Simulation summary

formula	system	theory	result	experimental value
rock-salt lead selenide (001) surface	12.4 Å film	HSE06@PBE	conduction band minimum below the vacuum level 3.4 eV	PbSe (Fm-3m): electron affinity 4.2 eV
arsenopyrite-type RuSbS	-	DFT (PBEsol)	cell volume per atom 18 Å3/atom	-